DFT results

r²SCAN gives In2Ga4As5Sb (P3m1) (-2% uniaxial strain along [11-20]) a volume of 25.4 Å³/atom. r²SCAN predicts that InGaNAs (#160) has a volume of 19.1 Å³/atom.